Calculated properties

## gas-phase DEA reaction e⁻ + IrH → Ir + H⁻
CCSD(T)//ωB97X-D3(BJ) results
remark: not checked against measurements; includes a large, rough spin-orbit shift
0 K thermochemical threshold energy: 2.34 eV

## gas-phase ion-pair formation e⁻ + BBr3(SMe2) → BBr2(SMe2)⁺ + Br⁻ + e⁻
PBE0-D3(BJ)//ωB97X-D3(BJ) results
remark: not checked against measurements
0 K thermochemical threshold energy: 6.33 eV